| crystal | system | functional | remark | energy to desorb the etch product [eV] |
|---|---|---|---|---|
| AlF3/α-AlF3(01-12) with one AlF3 unit added | reaction Al(HCOO)3* → Al(HCOO)3(g) at the added Al atom (originally bonded to 5 F), 1.92 nm² cell | HSE06-D3(BJ)//r2SCAN+rVV10 | not checked against measurements; a state may be metastable | 3.79 |
| amorphous HfO2 with 6.7 F per nm² | reaction Hf(C2H5)4* → Hf vacancy + Hf(C2H5)4(g) at a top Hf atom (originally bonded to 5 F and 1 O), 1.19 nm² cell | rev-vdW-DF2//r2SCAN+rVV10 | not checked against measurements; a state may be metastable; one patch of a glass that a learned potential made; the surface is metastable, as it has a lower form | 2.29 |
| HfF4 (100) | reaction Hf(acac)* + 3 F* → Hf vacancy + HfF3(acac)(g) at a top Hf atom (originally bonded to 6 F), 1.52 nm² cell | RPBE//r2SCAN+rVV10 | not checked against measurements | 0.94 |
| glassy ZrF4 | reaction Zr(hfac)* + 3 F* → Zr vacancy + ZrF3(hfac)(g) at a top Zr atom (originally bonded to 6 F), 1.39 nm² cell | r2SCAN+rVV10 | not checked against measurements; one site of one small amorphous model | 3.18 |
| amorphous GaF3 | reaction Ga(hfac)3* → Ga vacancy + Ga(hfac)3(g) at a top Ga atom (originally bonded to 5 F), 1.39 nm² cell | r2SCAN+rVV10 | not checked against measurements; a state may be metastable; crowded by its periodic images; one site of one small amorphous model | 1.77 |
| InF3 (01-12) | reaction In(Me2amd)* + 2 F* → In vacancy + InF2(Me2amd)(g) (Me2amd = N,N'-dimethylacetamidinate) at a top In atom (originally bonded to 6 F), 1.17 nm² cell | r2SCAN+rVV10 | not checked against measurements | 5.05 |
| Ni(111) with a single adatom | reaction Ni(PF3)2* → Ni(PF3)2(g) at the added Ni atom (originally bonded to 3 Ni), 1.30 nm² cell | RPBE//r2SCAN+rVV10 | not checked against measurements; a state may be metastable | 1.50 |
| ZnF2 (110) | reaction Zn(TMEDA)* + 2 F* → Zn vacancy + ZnF2(TMEDA)(g) (TMEDA = tetramethylethylenediamine) at a top Zn atom (originally bonded to 5 F), 1.65 nm² cell | HSE06-D3(BJ)//r2SCAN+rVV10 | not checked against measurements | 4.20 |
| CoCl2 (10-14) | reaction Co(PEt3)2* + 2 Cl* → Co vacancy + CoCl2(PEt3)2(g) at a top Co atom (originally bonded to 5 Cl), 1.49 nm² cell | HSE06-D3(BJ)//r2SCAN+rVV10 | not checked against measurements; another spin state is close in energy; crowded by its periodic images | 2.21 |
| adsorbate-free In2O3(111) (bixbyite) | reaction In(OiPr)3* + 3 H* (on O) → In vacancy holding 3 H + In(OiPr)3(g) at a top In atom (originally bonded to 5 O), 1.78 nm² cell | rev-vdW-DF2//r2SCAN+rVV10 | not checked against measurements; a state may be metastable | 3.77 |
| MgF2 (110) | reaction Mg(HCOO)2* → Mg vacancy + Mg(HCOO)2(g) at a top Mg atom (originally bonded to 5 F), 1.58 nm² cell | HSE06-D3(BJ)//r2SCAN+rVV10 | not checked against measurements; a state may be metastable | 5.21 |
| bare beta-Ga2O3(010) | reaction GaCl3(CO)2* + 3 H* (on O) → Ga vacancy holding 3 H + GaCl3(CO)2(g) at a top Ga atom (originally bonded to 3 O), 1.37 nm² cell | rev-vdW-DF2//r2SCAN+rVV10 | not checked against measurements; a state may be metastable; the surface is metastable, as it has a lower form | 2.42 |
| δ-ZnCl2(100) | reaction Zn(NMe3)2* + 2 Cl* → Zn vacancy + ZnCl2(NMe3)2(g) at a top Zn atom (originally bonded to 4 Cl), 1.82 nm² cell | ωB97M-V//r2SCAN+rVV10 | not checked against measurements; a state may be metastable; includes a rearrangement of the surface | 1.75 |
| Cu(111) with a single adatom | reaction CuCl(PMe3)* → CuCl(PMe3)(g) at the added Cu atom (originally bonded to 3 Cu), 1.37 nm² cell | rev-vdW-DF2//r2SCAN+rVV10 | not checked against measurements | 1.66 |
| bare wurtzite ZnO(10-10) | reaction Zn(OCH3)2* + 2 H* (on O) → Zn vacancy holding 2 H + Zn(OCH3)2(g) at a top Zn atom (originally bonded to 3 O), 1.34 nm² cell | RPBE//r2SCAN+rVV10 | not checked against measurements | 1.78 |
| NiCl2 (10-14) | reaction Ni(NH3)* + 2 Cl* → Ni vacancy + NiCl2(NH3)(g) at a top Ni atom (originally bonded to 5 Cl), 1.44 nm² cell | HSE06-D3(BJ)//r2SCAN+rVV10 | not checked against measurements | 3.20 |
| fluorinated α-Al2O3(0001), with 15.3 F per nm² | reaction AlBr3* → Al vacancy + AlBr3(g) at a top Al atom (originally bonded to 3 O and 3 F), 1.37 nm² cell | HSE06-D3(BJ)//r2SCAN+rVV10 | not checked against measurements | 1.20 |
| FeCl2 (10-14) | reaction Fe* + 2 Cl* → Fe vacancy + FeCl2(g) at a top Fe atom (originally bonded to 5 Cl), 1.50 nm² cell | HSE06-D3(BJ)//r2SCAN+rVV10 | not checked against measurements; includes a rearrangement of the surface; the vacancy's form may be peculiar to r2SCAN+rVV10 | 3.52 |
| MnCl2 (10-14) | reaction Mn(NH3)2* + 2 Cl* → Mn vacancy + MnCl2(NH3)2(g) at a top Mn atom (originally bonded to 5 Cl), 1.58 nm² cell | r2SCAN+rVV10 | not checked against measurements | 2.62 |
| MgO (100) surface, no adsorbates | reaction Mg(acnac)2* + 2 H* (on O) → Mg vacancy holding 2 H + Mg(acnac)2(g) (acnac = 4-iminopent-2-en-2-olate) at a top Mg atom (originally bonded to 5 O), 1.41 nm² cell | HSE06-D3(BJ)//r2SCAN+rVV10 | not checked against measurements | 3.33 |
| MgCl2(10-14) | reaction Mg(hfac)2* → Mg vacancy + Mg(hfac)2(g) at a top Mg atom (originally bonded to 5 Cl), 1.56 nm² cell | RPBE//r2SCAN+rVV10 | not checked against measurements | -0.19 |
| ScF3(100) at its fivefold site | reaction Sc(CH3)* + 2 F* → Sc vacancy + ScF2(CH3)(g) at a top Sc atom (originally bonded to 5 F), 1.62 nm² cell | rev-vdW-DF2//r2SCAN+rVV10 | not checked against measurements; a state may be metastable; the vacancy's form may be peculiar to r2SCAN+rVV10 | 4.72 |
| ZrF4 (β polymorph), (100) surface | reaction Zr(CH3)2* + 2 F* → Zr vacancy + ZrF2(CH3)2(g) at a top Zr atom (originally bonded to 6 F), 1.54 nm² cell | r2SCAN+rVV10 | not checked against measurements | 3.28 |
| glassy AlOF | reaction Al(NMe2)3* → Al vacancy + Al(NMe2)3(g) at a top Al atom (originally bonded to 4 F and 2 O), in a rebuilt form of the surface, 1.39 nm² cell | RPBE//r2SCAN+rVV10 | not checked against measurements; a state may be metastable; one site of one small amorphous model | -0.44 |
| ZrO2(-111) (monoclinic, fluorinated surface, 18.0 F/nm²) | reaction Zr(NMe2)2* + 2 F* → Zr vacancy + ZrF2(NMe2)2(g) at a top Zr atom (originally bonded to already come out onto the surface, 6.4 Å from its site, and has 6 F), in a rebuilt form of the surface, 1.33 nm² cell | HSE06-D3(BJ)//r2SCAN+rVV10 | not checked against measurements; includes a rearrangement of the surface; the surface has many rebuilt forms, and lower ones may exist; the surface is metastable, as it has a lower form | 3.05 |
| LiF(100) | reaction Li(NMe3)* + F* → Li vacancy + LiF(NMe3)(g) at a top Li atom (originally bonded to 5 F), 1.18 nm² cell | RPBE//r2SCAN+rVV10 | not checked against measurements | 2.44 |
| NiO (100) surface, no adsorbates | reaction Ni(Me2amd)2* + 2 H* (on O) → Ni vacancy holding 2 H + Ni(Me2amd)2(g) (Me2amd = N,N'-dimethylacetamidinate) at a top Ni atom (originally bonded to 5 O), 1.38 nm² cell | rev-vdW-DF2//r2SCAN+rVV10 | not checked against measurements; crowded by its periodic images | 2.58 |
| CuI (110) | reaction Cu(TMEDA)* + I* → Cu vacancy + CuI(TMEDA)(g) (TMEDA = tetramethylethylenediamine) at a top Cu atom (originally bonded to 3 I), 1.52 nm² cell | HSE06-D3(BJ)//r2SCAN+rVV10 | not checked against measurements; includes a rearrangement of the surface; the vacancy's form may be peculiar to r2SCAN+rVV10 | 3.46 |
| ZrO2(-111) (monoclinic, fluorinated surface, 18.0 F/nm²) | reaction Zr(CH3)* + 3 F* → Zr vacancy + ZrF3(CH3)(g) at a top Zr atom (originally bonded to already come out onto the surface, 6.4 Å from its site, and has 6 F), in a rebuilt form of the surface, 1.33 nm² cell | rev-vdW-DF2//r2SCAN+rVV10 | not checked against measurements; includes a rearrangement of the surface; the surface has many rebuilt forms, and lower ones may exist; the surface is metastable, as it has a lower form | 1.59 |
| PbF2 (β polymorph), (111) surface | reaction Pb(OCH3)* + F* → Pb vacancy + PbF(OCH3)(g) at a top Pb atom (originally bonded to 7 F), 1.35 nm² cell | RPBE//r2SCAN+rVV10 | not checked against measurements; the vacancy's form may be peculiar to r2SCAN+rVV10 | 1.52 |